## amorphous phase of In-Ga-Zn-O with 4:1:1 cation stoichiometry, In atom (neighbours O at 2.07, 2.08, 2.12, 2.24 and 2.34 Å; nearest metal Zn at 3.00 Å; 2.47 Å from the defect) at an O vacancy holding one H (charge 0; as H on metal; the missing O was bonded to 2 In, 1 Ga and 1 Zn; nearest metals Zn at 1.9 Å, In at 1.9 Å, Zn at 2.7 Å, In at 2.7 Å and In at 3.5 Å)
LAK on r2SCAN geometries results
remark: not checked against measurements; a learned potential made the glass; it may ionize in a larger cell; the isotropic part lacks core polarization; this form is never the stable one in HSE06
¹¹⁵In Fermi contact hyperfine coupling: 49.2 MHz
A$_{min}$(¹¹⁵In) (hyperfine principal value of smallest magnitude): 45.4 MHz
middle eigenvalue of the In-115 hyperfine matrix (ordered by magnitude): 46.1 MHz
A$_{max}$(¹¹⁵In) (hyperfine principal value of largest magnitude): 56.2 MHz

## low-density non-crystalline InGaZnO$_4$ (mass density 5.24 g/cm³), In atom (neighbours O at 2.05, 2.11, 2.14, 2.16 and 2.48 Å; nearest metal Ga at 3.05 Å; 6.65 Å from the defect) at an O vacancy holding one H (charge 0; as H on metal; the missing O was bonded to 1 In, 1 Ga and 1 Zn; nearest metals Zn at 1.9 Å, In at 2.3 Å, Ga at 3.2 Å, In at 3.7 Å and In at 3.8 Å)
LAK on r2SCAN geometries results
remark: not checked against measurements; a learned potential made the glass; it may ionize in a larger cell; the isotropic part lacks core polarization; this form is never the stable one in HSE06
¹¹⁵In Fermi contact hyperfine coupling: 505 MHz
A$_{min}$(¹¹⁵In) (hyperfine principal value of smallest magnitude): 502 MHz
middle eigenvalue of the In-115 hyperfine matrix (ordered by magnitude): 502 MHz
A$_{max}$(¹¹⁵In) (hyperfine principal value of largest magnitude): 510 MHz

## amorphous In$_2$O$_3$ (a-In$_2$O$_3$), In atom (neighbours O at 2.12, 2.18, 2.21 and 2.21 Å; H at 1.80 Å; nearest metal In at 3.26 Å; 1.8 Å from the defect) at an O vacancy holding one H (charge 0; as H on metal; the missing O was bonded to 3 In; nearest metals In at 2.1 Å, In at 2.5 Å, In at 2.5 Å, In at 3.3 Å and In at 3.6 Å)
r2SCAN results
remark: not checked against measurements; a learned potential made the glass; it may ionize in a larger cell; this method's Ga and In couplings were 30 to 70% too small in two measured radicals; the isotropic part lacks core polarization; this form is never the stable one in HSE06
¹¹⁵In Fermi contact hyperfine coupling: 416 MHz
A$_{min}$(¹¹⁵In) (hyperfine principal value of smallest magnitude): 399 MHz
middle eigenvalue of the In-115 hyperfine matrix (ordered by magnitude): 400 MHz
A$_{max}$(¹¹⁵In) (hyperfine principal value of largest magnitude): 449 MHz

## amorphous phase of In-Ga-Zn-O with 1:1:4 cation stoichiometry, In atom (neighbours O at 2.15, 2.16, 2.18, 2.23, 2.24 and 2.38 Å; nearest metal Ga at 3.04 Å; 5.19 Å from the defect) at an O vacancy (charge +1; the missing O was bonded to 1 In, 1 Ga and 1 Zn; nearest metals In at 1.9 Å, Zn at 2.2 Å, Ga at 2.8 Å, Zn at 3.1 Å and Zn at 3.3 Å)
HSE06 on r2SCAN geometries results
remark: not checked against measurements; a learned potential made the glass; it may ionize in a larger cell; this method's Ga and In couplings were 30 to 70% too small in two measured radicals; the isotropic part lacks core polarization; this form is never the stable one in HSE06
¹¹⁵In Fermi contact hyperfine coupling: 137 MHz
A$_{min}$(¹¹⁵In) (hyperfine principal value of smallest magnitude): 135 MHz
middle eigenvalue of the In-115 hyperfine matrix (ordered by magnitude): 135 MHz
A$_{max}$(¹¹⁵In) (hyperfine principal value of largest magnitude): 139 MHz

## amorphous phase of In-Ga-Zn-O with 1:4:1 cation stoichiometry, In atom (neighbours O at 2.07, 2.12, 2.14, 2.14 and 2.14 Å; nearest metal Ga at 3.29 Å; 4.64 Å from the defect) at an O vacancy (charge +1; the missing O was bonded to 3 Ga; nearest metals Ga at 1.6 Å, Ga at 1.8 Å, Ga at 2.4 Å, Ga at 3.6 Å and Ga at 3.7 Å)
LAK on r2SCAN geometries results
remark: not checked against measurements; a learned potential made the glass; the isotropic part lacks core polarization; this form is never the stable one in HSE06
¹¹⁵In Fermi contact hyperfine coupling: 56.5 MHz
A$_{min}$(¹¹⁵In) (hyperfine principal value of smallest magnitude): 53.3 MHz
middle eigenvalue of the In-115 hyperfine matrix (ordered by magnitude): 53.9 MHz
A$_{max}$(¹¹⁵In) (hyperfine principal value of largest magnitude): 62.3 MHz

## amorphous phase of In-Ga-Zn-O with 1:2:1 cation stoichiometry, In atom (neighbours O at 2.09, 2.11, 2.18, 2.21 and 2.23 Å; nearest metal Ga at 2.88 Å; 2.44 Å from the defect) at an O vacancy (charge +1; the missing O was bonded to 3 In and 1 Ga; nearest metals In at 2.4 Å, In at 2.4 Å, In at 2.6 Å, Ga at 2.9 Å and Zn at 3.1 Å)
HSE06 on r2SCAN geometries results
remark: not checked against measurements; a learned potential made the glass; it may ionize in a larger cell; this method's Ga and In couplings were 30 to 70% too small in two measured radicals; the isotropic part lacks core polarization; this form is never the stable one in HSE06
¹¹⁵In Fermi contact hyperfine coupling: 584 MHz
A$_{min}$(¹¹⁵In) (hyperfine principal value of smallest magnitude): 575 MHz
middle eigenvalue of the In-115 hyperfine matrix (ordered by magnitude): 577 MHz
A$_{max}$(¹¹⁵In) (hyperfine principal value of largest magnitude): 601 MHz

## amorphous phase of In-Ga-Zn-O with 5:1:3 cation stoichiometry, In atom (neighbours O at 2.07, 2.10, 2.12, 2.15 and 2.29 Å; nearest metal In at 3.21 Å; 3.31 Å from the defect) at an O vacancy holding one H (charge 0; as H on metal; the missing O was bonded to 2 In, 1 Ga and 1 Zn; nearest metals In at 2.0 Å, In at 2.0 Å, In at 2.6 Å, In at 3.3 Å and Ga at 3.5 Å)
r2SCAN results
remark: not checked against measurements; a learned potential made the glass; the structure isn't a minimum in HSE06; it may ionize in a larger cell; this method's Ga and In couplings were 30 to 70% too small in two measured radicals; the isotropic part lacks core polarization; this form is never the stable one in HSE06
¹¹⁵In Fermi contact hyperfine coupling: 176 MHz
A$_{min}$(¹¹⁵In) (hyperfine principal value of smallest magnitude): 174 MHz
middle eigenvalue of the In-115 hyperfine matrix (ordered by magnitude): 175 MHz
A$_{max}$(¹¹⁵In) (hyperfine principal value of largest magnitude): 179 MHz

## amorphous phase of In-Ga-Zn-O with 1:1:2 cation stoichiometry, In atom (neighbours O at 2.12, 2.16, 2.17, 2.21, 2.24 and 2.26 Å; nearest metal Zn at 2.94 Å; 4.4 Å from the defect) at an O vacancy (charge +1; the missing O was bonded to 2 In, 1 Ga and 1 Zn; nearest metals Ga at 1.9 Å, In at 2.1 Å, Zn at 2.5 Å, In at 2.7 Å and Ga at 3.0 Å)
LAK on r2SCAN geometries results
remark: not checked against measurements; a learned potential made the glass; the isotropic part lacks core polarization; this form is never the stable one in HSE06
¹¹⁵In Fermi contact hyperfine coupling: 52.9 MHz
A$_{min}$(¹¹⁵In) (hyperfine principal value of smallest magnitude): 52.1 MHz
middle eigenvalue of the In-115 hyperfine matrix (ordered by magnitude): 52.5 MHz
A$_{max}$(¹¹⁵In) (hyperfine principal value of largest magnitude): 54.2 MHz

## amorphous phase of In-Ga-Zn-O with 3:1:1 cation stoichiometry, In atom (neighbours O at 2.08, 2.11, 2.14, 2.16 and 2.27 Å; nearest metal Ga at 3.04 Å; 2.88 Å from the defect) at interstitial H (charge 0; as H on metal; nearest metals Zn at 1.7 Å, Zn at 2.0 Å, In at 2.9 Å, In at 3.0 Å and In at 3.2 Å)
r2SCAN results
remark: a learned potential made the glass; the structure isn't a minimum in HSE06; this method's Ga and In couplings were 30 to 70% too small in two measured radicals; the isotropic part lacks core polarization; this form is never the stable one in HSE06
¹¹⁵In Fermi contact hyperfine coupling: -45.4 MHz
A$_{min}$(¹¹⁵In) (hyperfine principal value of smallest magnitude): -44.1 MHz
middle eigenvalue of the In-115 hyperfine matrix (ordered by magnitude): -44.8 MHz
A$_{max}$(¹¹⁵In) (hyperfine principal value of largest magnitude): -47.2 MHz

## amorphous In-Ga-Zn oxide (In:Ga:Zn = 2:1:2), In atom (neighbours O at 2.05, 2.13, 2.17, 2.17 and 2.33 Å; nearest metal Ga at 2.99 Å; 4.63 Å from the defect) at an O vacancy holding one H (charge 0; as H on metal; the missing O was bonded to 3 In and 1 Ga; nearest metals Ga at 1.8 Å, In at 2.4 Å, In at 2.5 Å, In at 2.6 Å and Ga at 3.4 Å)
LAK on r2SCAN geometries results
remark: not checked against measurements; a learned potential made the glass; it may ionize in a larger cell; the isotropic part lacks core polarization; this form is never the stable one in HSE06
¹¹⁵In Fermi contact hyperfine coupling: 145 MHz
A$_{min}$(¹¹⁵In) (hyperfine principal value of smallest magnitude): 144 MHz
middle eigenvalue of the In-115 hyperfine matrix (ordered by magnitude): 145 MHz
A$_{max}$(¹¹⁵In) (hyperfine principal value of largest magnitude): 147 MHz

## amorphous In-Ga-O with In:Ga = 2:1, In atom (neighbours O at 2.07, 2.08, 2.14, 2.28 and 2.29 Å; nearest metal In at 3.04 Å; 2.19 Å from the defect) at an O vacancy (charge +1; the missing O was bonded to 4 In; nearest metals In at 2.1 Å, In at 2.2 Å, In at 2.4 Å, In at 2.5 Å and Ga at 3.4 Å)
HSE06 on r2SCAN geometries results
remark: not checked against measurements; a learned potential made the glass; it may ionize in a larger cell; this method's Ga and In couplings were 30 to 70% too small in two measured radicals; the isotropic part lacks core polarization; this form is never the stable one in HSE06
¹¹⁵In Fermi contact hyperfine coupling: 711 MHz
A$_{min}$(¹¹⁵In) (hyperfine principal value of smallest magnitude): 688 MHz
middle eigenvalue of the In-115 hyperfine matrix (ordered by magnitude): 690 MHz
A$_{max}$(¹¹⁵In) (hyperfine principal value of largest magnitude): 754 MHz

## amorphous In-Zn oxide (In:Zn = 1:2), metal with the most spin at an O vacancy (charge +1)
r2SCAN results
remark: not checked against measurements; a learned potential made the glass; this method's Ga and In couplings were 30 to 70% too small in two measured radicals; the isotropic part lacks core polarization; such forms are almost never the stable ones; most sites may ionize in a larger cell; some sites aren't minima in HSE06
isotropic ¹¹⁵In hyperfine coupling (mean over 12 sites where that is In): 2179 MHz
Fermi-contact term of the ¹¹⁵In hyperfine interaction (lowest value among 12 sites where that atom is In): 1160 MHz
¹¹⁵In isotropic hyperfine constant A$_{iso}$ (highest of the 12 sites at which that atom is In): 3582 MHz
scatter (1σ) of the isotropic ¹¹⁵In hyperfine coupling (over 12 sites where that is In): 638 MHz

## amorphous In-Ga oxide (In:Ga = 1:1), In atom (neighbours O at 1.99, 2.05, 2.07 and 2.13 Å; nearest metal In at 3.17 Å; 3.59 Å from the defect) at an O vacancy holding one H (charge 0; as H on metal; the missing O was bonded to 3 In; nearest metals In at 1.9 Å, In at 2.1 Å, Ga at 3.2 Å, In at 3.3 Å and In at 3.5 Å)
r2SCAN results
remark: not checked against measurements; a learned potential made the glass; it may ionize in a larger cell; this method's Ga and In couplings were 30 to 70% too small in two measured radicals; the isotropic part lacks core polarization; this form is never the stable one in HSE06
¹¹⁵In Fermi contact hyperfine coupling: 82.7 MHz
A$_{min}$(¹¹⁵In) (hyperfine principal value of smallest magnitude): 80.4 MHz
middle eigenvalue of the In-115 hyperfine matrix (ordered by magnitude): 80.9 MHz
A$_{max}$(¹¹⁵In) (hyperfine principal value of largest magnitude): 86.7 MHz

## amorphous phase of In-Ga-Zn-O with 1:3:2 cation stoichiometry, In atom (neighbours O at 1.98, 2.07, 2.11 and 2.11 Å; nearest metal Zn at 3.07 Å; 2.64 Å from the defect) at an O vacancy (charge +1; the missing O was bonded to 1 In, 1 Ga and 2 Zn; nearest metals Ga at 1.6 Å, Zn at 1.8 Å, In at 2.6 Å, Zn at 2.8 Å and Ga at 3.4 Å)
r2SCAN results
remark: not checked against measurements; a learned potential made the glass; this method's Ga and In couplings were 30 to 70% too small in two measured radicals; the isotropic part lacks core polarization; this form is never the stable one in HSE06
¹¹⁵In Fermi contact hyperfine coupling: -32.8 MHz
A$_{min}$(¹¹⁵In) (hyperfine principal value of smallest magnitude): -31.4 MHz
middle eigenvalue of the In-115 hyperfine matrix (ordered by magnitude): -33.2 MHz
A$_{max}$(¹¹⁵In) (hyperfine principal value of largest magnitude): -33.9 MHz

## amorphous In-Zn-O with In:Zn = 2:1, In atom (neighbours O at 2.06, 2.12, 2.14 and 2.38 Å; nearest metal Zn at 2.93 Å; 1.84 Å from the defect) with the most spin in its sphere at an O vacancy (charge +1; the missing O was bonded to 3 In; nearest metals In at 1.8 Å, In at 2.3 Å, In at 3.4 Å, In at 3.6 Å and In at 3.7 Å)
HSE06 on r2SCAN geometries results
remark: not checked against measurements; a learned potential made the glass; it may ionize in a larger cell; this method's Ga and In couplings were 30 to 70% too small in two measured radicals; the isotropic part lacks core polarization; this form is never the stable one in HSE06
¹¹⁵In Fermi contact hyperfine coupling: 3843 MHz
A$_{min}$(¹¹⁵In) (hyperfine principal value of smallest magnitude): 3760 MHz
middle eigenvalue of the In-115 hyperfine matrix (ordered by magnitude): 3766 MHz
A$_{max}$(¹¹⁵In) (hyperfine principal value of largest magnitude): 4003 MHz

## amorphous phase of In-Ga-Zn-O with 2:1:1 cation stoichiometry, In atom (neighbours O at 2.04, 2.14, 2.15, 2.33 and 2.38 Å; nearest metal Ga at 3.22 Å; 4.68 Å from the defect) at interstitial H (charge 0; as H on metal; nearest metals In at 1.9 Å, Ga at 2.5 Å, In at 3.0 Å, Zn at 3.2 Å and In at 3.3 Å)
HSE06 on r2SCAN geometries results
remark: a learned potential made the glass; the structure isn't a minimum in HSE06; this method's Ga and In couplings were 30 to 70% too small in two measured radicals; the isotropic part lacks core polarization; this form is never the stable one in HSE06
¹¹⁵In Fermi contact hyperfine coupling: -73.6 MHz
A$_{min}$(¹¹⁵In) (hyperfine principal value of smallest magnitude): -71.8 MHz
middle eigenvalue of the In-115 hyperfine matrix (ordered by magnitude): -74.2 MHz
A$_{max}$(¹¹⁵In) (hyperfine principal value of largest magnitude): -74.7 MHz

## amorphous In-Ga oxide (In:Ga = 1:2), metal with the most spin at an O vacancy (charge +1)
HSE06 on r2SCAN geometries results
remark: not checked against measurements; a learned potential made the glass; this method's Ga and In couplings were 30 to 70% too small in two measured radicals; the isotropic part lacks core polarization; such forms are almost never the stable ones; some sites may ionize in a larger cell
isotropic ¹¹⁵In hyperfine coupling (mean over 6 sites where that is In): 3813 MHz
Fermi-contact term of the ¹¹⁵In hyperfine interaction (lowest value among 6 sites where that atom is In): 1784 MHz
¹¹⁵In isotropic hyperfine constant A$_{iso}$ (highest of the 6 sites at which that atom is In): 6527 MHz
scatter (1σ) of the isotropic ¹¹⁵In hyperfine coupling (over 6 sites where that is In): 1830 MHz
isotropic ⁶⁹Ga hyperfine coupling (mean over 19 sites where that is Ga): 1906 MHz
isotropic ⁶⁹Ga hyperfine coupling (lowest of 19 sites where that is Ga): 941 MHz

## amorphous In-Ga-O with In:Ga = 1:5, In atom (neighbours O at 2.09, 2.15, 2.33 and 2.44 Å; nearest metal Ga at 2.85 Å; 3.11 Å from the defect) with the most spin in its sphere at an O vacancy holding one H (charge 0; as H on metal; the missing O was bonded to 3 Ga; nearest metals Ga at 1.7 Å, Ga at 1.9 Å, Ga at 2.2 Å, In at 3.1 Å and Ga at 3.4 Å)
LAK on r2SCAN geometries results
remark: not checked against measurements; a learned potential made the glass; the isotropic part lacks core polarization; this form is never the stable one in HSE06
¹¹⁵In Fermi contact hyperfine coupling: 6592 MHz
A$_{min}$(¹¹⁵In) (hyperfine principal value of smallest magnitude): 6509 MHz
middle eigenvalue of the In-115 hyperfine matrix (ordered by magnitude): 6511 MHz
A$_{max}$(¹¹⁵In) (hyperfine principal value of largest magnitude): 6757 MHz

## amorphous phase of In-Ga-Zn-O with 3:1:2 cation stoichiometry, In atom (neighbours O at 2.02, 2.15, 2.23 and 2.45 Å; nearest metal In at 3.21 Å; 1.73 Å from the defect) with the most spin in its sphere at an O vacancy (charge +1; the missing O was bonded to 2 In, 1 Ga and 1 Zn; nearest metals In at 1.7 Å, In at 1.9 Å, Ga at 2.2 Å, Zn at 3.0 Å and Ga at 3.4 Å)
HSE06 on r2SCAN geometries results
remark: not checked against measurements; a learned potential made the glass; it may ionize in a larger cell; this method's Ga and In couplings were 30 to 70% too small in two measured radicals; the isotropic part lacks core polarization; this form is never the stable one in HSE06
¹¹⁵In Fermi contact hyperfine coupling: 3307 MHz
A$_{min}$(¹¹⁵In) (hyperfine principal value of smallest magnitude): 3230 MHz
middle eigenvalue of the In-115 hyperfine matrix (ordered by magnitude): 3239 MHz
A$_{max}$(¹¹⁵In) (hyperfine principal value of largest magnitude): 3453 MHz

## amorphous In-Ga-O with In:Ga = 3:1, In atom (neighbours O at 2.04, 2.14, 2.22 and 2.23 Å; nearest metal Ga at 3.17 Å; 1.97 Å from the defect) with the most spin in its sphere at an O vacancy (charge +1; the missing O was bonded to 4 In; nearest metals In at 2.0 Å, In at 2.3 Å, In at 2.6 Å, In at 3.4 Å and In at 3.9 Å)
r2SCAN results
remark: not checked against measurements; a learned potential made the glass; it may ionize in a larger cell; this method's Ga and In couplings were 30 to 70% too small in two measured radicals; the isotropic part lacks core polarization; this form is never the stable one in HSE06
¹¹⁵In Fermi contact hyperfine coupling: 2037 MHz
A$_{min}$(¹¹⁵In) (hyperfine principal value of smallest magnitude): 1972 MHz
middle eigenvalue of the In-115 hyperfine matrix (ordered by magnitude): 1976 MHz
A$_{max}$(¹¹⁵In) (hyperfine principal value of largest magnitude): 2165 MHz

## amorphous In-Zn-O with In:Zn = 1:1, In atom (neighbours O at 2.06, 2.14, 2.15, 2.22 and 2.24 Å; nearest metal Zn at 2.90 Å; 3.84 Å from the defect) at interstitial H (charge 0; as H on metal; nearest metals Zn at 1.8 Å, Zn at 1.8 Å, Zn at 2.9 Å, Zn at 3.1 Å and In at 3.6 Å)
r2SCAN results
remark: a learned potential made the glass; this method's Ga and In couplings were 30 to 70% too small in two measured radicals; the isotropic part lacks core polarization; this form is never the stable one in HSE06
¹¹⁵In Fermi contact hyperfine coupling: -79.0 MHz
A$_{min}$(¹¹⁵In) (hyperfine principal value of smallest magnitude): -77.3 MHz
middle eigenvalue of the In-115 hyperfine matrix (ordered by magnitude): -78.9 MHz
A$_{max}$(¹¹⁵In) (hyperfine principal value of largest magnitude): -80.9 MHz

## amorphous phase of In-Ga-Zn-O with 5:1:6 cation stoichiometry, In atom (neighbours O at 2.05, 2.11, 2.15, 2.18 and 2.40 Å; nearest metal In at 2.99 Å; 2.79 Å from the defect) at an O vacancy holding two H (charge +1; as two H on metals; the missing O was bonded to 2 In and 1 Ga; nearest metals Ga at 1.7 Å, In at 2.1 Å, Zn at 3.1 Å, In at 3.3 Å and Zn at 3.3 Å)
HSE06 on r2SCAN geometries results
remark: a learned potential made the glass; the structure isn't a minimum in HSE06; this method's Ga and In couplings were 30 to 70% too small in two measured radicals; the isotropic part lacks core polarization; this form is never the stable one in HSE06
¹¹⁵In Fermi contact hyperfine coupling: -58.7 MHz
A$_{min}$(¹¹⁵In) (hyperfine principal value of smallest magnitude): -56.6 MHz
middle eigenvalue of the In-115 hyperfine matrix (ordered by magnitude): -57.8 MHz
A$_{max}$(¹¹⁵In) (hyperfine principal value of largest magnitude): -61.7 MHz

## amorphous phase of In-Ga-Zn-O with 2:1:3 cation stoichiometry, In atom (neighbours O at 2.10, 2.15, 2.16, 2.24, 2.25 and 2.61 Å; nearest metal Zn at 3.07 Å; 4.89 Å from the defect) at an O vacancy (charge +1; the missing O was bonded to 1 In and 2 Zn; nearest metals In at 1.4 Å, Zn at 2.5 Å, Zn at 2.8 Å, In at 3.0 Å and Zn at 3.2 Å)
LAK on r2SCAN geometries results
remark: not checked against measurements; a learned potential made the glass; the isotropic part lacks core polarization; this form is never the stable one in HSE06
¹¹⁵In Fermi contact hyperfine coupling: 42.5 MHz
A$_{min}$(¹¹⁵In) (hyperfine principal value of smallest magnitude): 41.3 MHz
middle eigenvalue of the In-115 hyperfine matrix (ordered by magnitude): 41.5 MHz
A$_{max}$(¹¹⁵In) (hyperfine principal value of largest magnitude): 44.6 MHz

## amorphous phase of In-Ga-Zn-O with 2:3:1 cation stoichiometry, In atom (neighbours O at 2.02, 2.05, 2.06 and 2.13 Å; nearest metal Ga at 3.24 Å; 2.78 Å from the defect) at an O vacancy (charge +1; the missing O was bonded to 2 In and 2 Ga; nearest metals Ga at 1.9 Å, In at 2.3 Å, Ga at 2.5 Å, In at 2.8 Å and In at 3.6 Å)
r2SCAN results
remark: not checked against measurements; a learned potential made the glass; it may ionize in a larger cell; this method's Ga and In couplings were 30 to 70% too small in two measured radicals; the isotropic part lacks core polarization; this form is never the stable one in HSE06
¹¹⁵In Fermi contact hyperfine coupling: 103 MHz
A$_{min}$(¹¹⁵In) (hyperfine principal value of smallest magnitude): 99.0 MHz
middle eigenvalue of the In-115 hyperfine matrix (ordered by magnitude): 101 MHz
A$_{max}$(¹¹⁵In) (hyperfine principal value of largest magnitude): 108 MHz